1. Ca₃Ga₂Si₂ [Immm, No. 71], ion: Ca, by: vacancy, directions: 1: r2SCAN (on a learned potential's structures, which DFT didn't relax again where its forces were small, with any size correction from that potential's own relaxations) diffusion barrier of calcium vacancies along the easiest route 1.12 eV